First-principles data

Task: estimate the rev-vdW-DF2 result for O* on EtCp-precovered Ir(111) (1.9 EtCp/nm²) (1.61 nm² cell) (remark: this method missed its lab check on clean surfaces; the clean surface's cell may differ in width).
Answer: adsorption energy difference from the bare surface (positive if weaker) -0.03 eV

Task: estimate the optB88-vdW//rev-vdW-DF2 result for H2 adsorbed on Rh(111) precovered with 11.9 O per nm² (1.01 nm² cell) (remark: the same calculation in rev-vdW-DF2 missed its lab check on clean surfaces; it may split as it lands).
Answer: adsorption energy difference from the bare surface (positive if weaker) 0.32 eV

Q: What does optB88-vdW//rev-vdW-DF2 give for adsorbed SiH₃SiH₂ on Ru(0001) with preadsorbed O at 5.9 atoms/nm² (1.02 nm² cell) (remark: the same calculation in rev-vdW-DF2 missed its lab check on clean surfaces; an adsorbate has partly split; an adsorbed state may be short-lived)?
A: The adsorption energy difference from the bare surface (positive if weaker) is 1.06 eV.

Q: What does RPBE//rev-vdW-DF2 give for CuCl adsorbed on Al-terminated θ-CuAl2(001) precovered with 3.4 CH3CH(CH2)CH3 per nm² (1.46 nm² cell) (remark: the same calculation in rev-vdW-DF2 missed its lab check on clean surfaces; the surface itself rearranges; an adsorbed state may be short-lived)?
A: The adsorption energy difference from the bare surface (positive if weaker) is 0.52 eV.

Task: estimate the r2SCAN+rVV10//rev-vdW-DF2 result for N(CH₃)₂ on the Si-precovered (15.7 atoms nm⁻²), Si-terminated tetragonal MoSi₂(112) surface (1.65 nm² cell) (remark: the same calculation in rev-vdW-DF2 missed its lab check on clean surfaces; the surface itself rearranges; the layer rearranges into a lower form than its reference; the search may have missed a lower arrangement of the layer; the layer is metastable; the clean surface's cell may differ in width).
Answer: adsorption energy difference from the bare surface (positive if weaker) -0.24 eV

Task: estimate the RPBE//rev-vdW-DF2 result for SiH3Cl adsorbed on Si-terminated NiSi2(111) precovered with 2.6 dmap per nm² (1.54 nm² cell, dmap: 1-dimethylamino-2-propoxide) (remark: the same calculation in rev-vdW-DF2 missed its lab check on clean surfaces; an adsorbed state may be short-lived; the clean surface's cell may differ in width).
Answer: adsorption energy difference from the bare surface (positive if weaker) 0.40 eV

Q: What does RPBE//rev-vdW-DF2 give for NH₂ on C₆H₆/Mo(110) at a precoverage of 1.1 C₆H₆/nm² (1.75 nm² cell) (remark: the same calculation in rev-vdW-DF2 missed its lab check on clean surfaces; the clean surface's cell may differ in width)?
A: The adsorption energy difference from the bare surface (positive if weaker) is 0.08 eV.

Task: estimate the optB88-vdW//rev-vdW-DF2 result for atomic Si adsorbed on Ni/Si-terminated NiSi(111) precovered with 2.6 Si per nm² (1.54 nm² cell) (remark: the same calculation in rev-vdW-DF2 missed its lab check on clean surfaces; the clean surface's cell may differ in width).
Answer: adsorption energy difference from the bare surface (positive if weaker) 0.78 eV